DFT results

| compound | symmetry | method | remark | energy of mixing from WTiSn2S8 and WTiZr2S8 in the C2/m structure [meV/atom] |
|---|---|---|---|---|
| triclinic SnZrTiWS8 | P-1, #2 | r2SCAN+D3(BJ)-ATM | doubtful: the cell and its end members may not have kept one structure | 1.295 |